Calculations on Ga₄MnO₈Zn (space group F4̄3m) (-1% biaxial strain in the (111) plane) with PBEsol yield a largest atomic spin magnetic moment of 4.348 μB, a ΔE vs. the undeformed cell of 2.457 meV atom⁻¹ and an average in-plane normal stress (+ tensile, − compressive) of -3.481 GPa.